DFT results

ordered Sn<sub>0.125</sub>Ge<sub>0.875</sub> [Amm2], neutral germanium vacancy (V<sub>Ge</sub>) (site 5 of 5), Sn-rich limit, 32-atom supercell by SevenNet-0 (machine-learned potential) → formation energy 1.22 eV
MgZnO2 [P3m1], (11-20) surface, 4.9 Å film by PBEsol+D3 → EA 3.14 eV
SbSe<sub>4</sub>Ta [Cm], 2D sheet, 2L by PBE+D3(BJ) → N(E) within ~0.2 eV of E<sub>F</sub> 0.302 states/eV per atom
tungsten(IV) telluride, 2D sheet by GGA-PBEsol → EA 3.57 eV
S<sub>4</sub>Se<sub>2</sub>Sn<sub>3</sub> [C2/m] by PBE+D3(BJ) → volume 23.6 Å³/atom
beta-SbO2 [C2/c], (100) surface, 8.7 Å film by GGA-PBEsol → work function 5.44 eV
CSi<sub>3</sub> [P-4m2], neutral silicon on the carbon site (Si<sub>C</sub>), C-rich limit, 32-atom supercell by DFT-LDA (remark: doubtful: it includes the strain energy of another functional's geometry) → formation energy -1.10 eV
B31 nickel monosilicide, (0 0 1) facet, 11.2 Å slab by DFT-LDA → work function 4.53 eV; vs lab value: NiSi (Pnma): work function = 4.82 eV
CoMn [Pm-3m], (1 1 0) facet, 6.0 Å slab by r²SCAN → N(E) within ~0.2 eV of E<sub>F</sub> 0.907 states/eV per atom, spin polarisation near the Fermi level 15.57 %, largest single-site spin moment (m<sub>max</sub>) 3.718 Bohr magnetons
wolframite indium orthoniobate, (0 0 1) facet, 5.1 Å slab by GGA-PBEsol → EA 4.37 eV
Ge<sub>6</sub>Si<sub>5</sub>Sn [Pmm2], neutral tin on the germanium site (Sn<sub>Ge</sub>) (site 4 of 4), supercell size: 24 atoms by GGA-PBEsol → mean outward relaxation of the nearest neighbours around the defect 0.122 angstrom, maximum host-atom displacement Δr<sub>max</sub> 0.132 angstrom
B1 lithium fluoride by HSE06@PBE → computed band gap 11.45 eV; vs lab value: band gap = 13.7 eV (single crystal, optical absorption)
ScInAl2O6 [R3], Y substituting for Sc, 1 in 4 by MACE-MPA-0 (machine-learned potential) → substitution energy E<sub>sub</sub> 0.12 eV
As<sub>2</sub>Ga<sub>3</sub>N [P3m1], (11-20) facet, 5.6 Å slab by PET-OMAD-S (machine-learned potential) → E<sub>surf</sub> 0.44 J m⁻²
zirconium digermanide [Cmcm], (0 0 1) facet, 5.7 Å slab by GGA-PBE → work function 3.91 eV
Co<sub>6</sub>IrPtRh<sub>4</sub> [P1] by PET-OMat-S (machine-learned potential) → modulus of rigidity (Hill average) 94.76 GPa, Hill Young's modulus E<sub>H</sub> 236.7 GPa, maximum zone-centre vibrational frequency of the computational cell 256.3 cm⁻¹, alloy formation enthalpy from the Cm parent compounds IrRh<sub>2</sub>Co<sub>3</sub> and PtRh<sub>2</sub>Co<sub>3</sub> 4.732 meV atom⁻¹, Poisson's ratio (Hill) 0.249, longitudinal sound velocity v<sub>l</sub> (polycrystalline) 4.781 km/s
HgSr, film with its surfaces parallel to the (110) planes, about 8 Å thick, with barium in place of the outermost strontium by PBE+D3(BJ) → N(E) within ~0.2 eV of E<sub>F</sub> 1.050 states/eV per atom
Rh2O3(II)-type diindium trioxide by HSE06@PBE → computed E<sub>g</sub>^dir 2.486 eV; vs lab value: In2O3 (cubic, Ia-3): band gap = 2.8 eV (direct)
SnGeN2 [Ima2] by r²SCAN (remark: doubtful) → enthalpy of formation 0.01 eV atom⁻¹
Mo<sub>3</sub>S<sub>4</sub>Se<sub>4</sub>W [P3m1] by PBE+D3(BJ) → a-axis lattice constant 3.212 angstrom, cell length c 24.87 angstrom
ordered Sc<sub>0.75</sub>In<sub>0.25</sub>N [Pm-3m] by r²SCAN → modulus of rigidity (Hill average) 144.1 GPa, Hill Young's modulus E<sub>H</sub> 350.3 GPa, alloy formation enthalpy from the Fm-3m parent compounds InN and ScN 45.46 meV atom⁻¹, Poisson's ratio (Hill) 0.215, longitudinal sound velocity v<sub>l</sub> (polycrystalline) 8.596 km/s, transverse elastic wave velocity in the polycrystal 5.177 km/s
Cs2LiInCl4 [P4mm], Te substituting for Cl (next to 1 Li), 1 in 16 by GGA-PBE (remark: doubtful: it includes the strain energy of another functional's geometry) → substitution energy E<sub>sub</sub> 3.64 eV
GeSe<sub>6</sub>Sn<sub>2</sub> [P-31m] by PBE+D3(BJ) → bulk modulus B<sub>0</sub> 35 GPa
InGaAlP3 [P3m1], (11-20) surface, 6.0 Å film by GGA-PBEsol → ionization potential 5.47 eV